Calculated properties

1. unsupported 8-cation-layer (011) slab cleaved from ferroelectric o-ZrO2 (Pca21), c as the polar axis, uptake of 4 H2O per surface plus transfer of 1 H⁺ from the positive to the negative surface, cell area 38 Å²: one-shot HSE06 on r2SCAN+rVV10 orbitals and geometries (remark: not checked against measurements; rough, as the bare film leaves this phase) reaction energy ΔE_rxn for H2O uptake (per cell, bare-film reference, negative if downhill) -6.748 eV
2. unsupported 6-cation-layer (001) slab cleaved from ferroelectric o-Hf0.5Zr0.5O2 (Pca21), polar axis c, Hf and Zr in alternate planes, with 2 × (O added as a peroxide) on each face per 26 Å² cell, faces named by its polarization as cut: r2SCAN+rVV10 (remark: not checked against measurements; the film left that phase as it relaxed, and what it became depends on the search; rough, as the bare film leaves this phase) E_ads per O bound as peroxide (vs. bare film + O2, negative if favorable) 0.227 eV
3. a free-standing (001) film of 4 cation layers cut from tetragonal (P42/nmc) HfO2, indexed on a 3.6 × 3.6 × 5.2 Å cell, with 2 H2O taken up on each face per 25 Å² cell: r2SCAN+rVV10 (remark: this method missed its lab check; the film left that phase as it relaxed, and what it became depends on the search) energy of adsorption on the initially bare film, per H2O (negative when energetically favoured) -1.594 eV